DFT results

Formula & Symmetry & Case & Method & Remark & Result \\
\hline
Zr$_2$Ge & - & (100)-oriented film, about 10 Å thick, with Hf for the outermost Zr & PBEsol & - & D(E) averaged from about 0.2 eV below to about 0.2 eV above E$_F$ 1.097 states/eV per atom \\
Ru$_3$Rh$_2$CoAl$_6$(001) slab & Immm & 12.5 Å film & PBEsol & - & E$_{vac}$ − E$_F$ 4.83 eV \\
NbAsTe & C2/m & - & SCAN+rVV10 & - & D(E) averaged from about 0.4 eV below to about 0.4 eV above E$_F$ 0.580 states/eV per atom \\
NaAg2PS4 & I-42m & - & PBEsol & - & direction-averaged optical dielectric constant 6.174; long-wavelength index of refraction (isotropic average) 2.485 \\
Nb$_4$PdPt$_5$ & Cmmm & - & r2SCAN & - & computed band gap 0.00 eV \\
Ta$_8$Ru(110) slab & I4/mmm & 6.9 Å film & BEEF-vdW & doubtful: it includes the strain energy of another functional's geometry & surface formation energy 2.77 J/m^2 \\
ZrAu$_2$Ga & Fm-3m & - & PBEsol & - & average v$_F$ 7.181 10⁵ m/s; second-order elastic constant C$_{11}$ 142.5 GPa; second-order elastic constant C$_{12}$ 146.1 GPa; second-order elastic constant C$_{44}$ 31.65 GPa \\
CuSbF$_6$ & R-3 & neutral Sb$_{\mathrm{Cu}}$ defect, 32-atom cell & r2SCAN & - & average outward relaxation of the first-neighbor shell around the defect -0.138 angstrom; maximum host-atom displacement Δr$_{max}$ 0.355 angstrom \\
Fe5PtPd4 & P4/mmm & (101) surface, 10.6 Å film & HSE06 & - & computed band gap 0.00 eV \\
CaMg2Y3 & P4/mmm & (110) surface, 7.9 Å film & PBEsol & - & D(E) averaged from about 0.2 eV below to about 0.2 eV above E$_F$ 1.208 states/eV per atom \\
In$_5$N$_2$P$_3$ & Cm & - & SevenNet-l3i5 (machine-learned potential) & - & minimum optical phonon frequency ω$_{min}$ at the Γ point (imaginary modes negative) 62.12 1/cm \\
CaCu$_3$S$_3$ & R-3 & Ba$_{\mathrm{Ca}}$ defect, 1 in 8 & OFR2 & doubtful: it includes the strain energy of another functional's geometry & substitution energy 0.43 eV \\
Ni2Cu7 & P-31m & neutral Ni vacancy, 27-atom cell, Ni-rich & r2SCAN & - & E$_{form}$ 1.24 eV \\
Ba$_2$SrCa & P4/mmm & Y$_{\mathrm{Sr}}$ defect, 1 in 8 & MACE-MPA-0 (machine-learned potential) & - & substitution energy 0.65 eV \\
Ag$_2$CdP$_2$S$_6$ & C2/c & nanosheet, 1 layer & r²SCAN+D3(BJ) & - & electron band mass 0.22 mₑ \\
NiPt3TiSi3 & Cmm2 & - & PET-OMat-S (machine-learned potential) & - & V/N 14.2 Å³/atom \\
In$_2$Ga$_2$BAs$_5$ & I-4m2 & Si$_{\mathrm{B}}$ defect, 1 in 5 & HSE06 & - & computed largest energy gap near the Fermi level 0.458 eV; computed energy of the lowest unoccupied state relative to the highest occupied state 0.000 eV \\
Mg$_2$ZnSSe$_2$(100) slab & Cmc2$_1$ & 18.5 Å film & PBEsol & - & computed lowest direct bandgap 2.499 eV \\
CaMgSb & I4/mmm & Sc$_{\mathrm{Ca}}$ defect, 1 in 18 & PBEsol & - & substitution energy 0.44 eV \\
Rb$_3$LuF$_6$ & C2/m & O$_{\mathrm{F}}$ defect (3-fold site), 1 in 18 & HSE06 & - & computed largest energy gap near the Fermi level 3.517 eV; computed energy of the lowest unoccupied state relative to the highest occupied state 3.517 eV; total spin moment m$_s$ of the cell 1 μB; largest atomic spin magnetic moment 0.893 μB \\
RuRhCo & P3m1 & Mn$_{\mathrm{Rh}}$ defect, 1 in 9 & r2SCAN & doubtful & total spin moment m$_s$ of the cell 22.17 μB \\
Pd$_6$InSb & P4/mmm & neutral V$_{\mathrm{Sb}}$ defect, 32-atom cell & rev-vdW-DF2 & - & D(E) averaged from about 0.4 eV below to about 0.4 eV above E$_F$ 0.720 states/eV per atom \\
In$_3$Ga$_5$As$_8$ & Pm & Cd$_{\mathrm{In}}$ defect (site 1 of 3), 1 in 6 & MACE-MPA-0 (machine-learned potential) & - & substitution energy 0.25 eV \\
CdZnTe$_2$ & R3m & Cu$_{\mathrm{Cd}}$ defect, 1 in 7 & r2SCAN & - & unit cell dimension a 4.429 angstrom; lattice parameter c 21.88 angstrom; average nearest-neighbor distance at the 4-coordinate dopant site 2.568 angstrom; ΔV$_{atom}$/V$_{atom}$ -2.629 % \\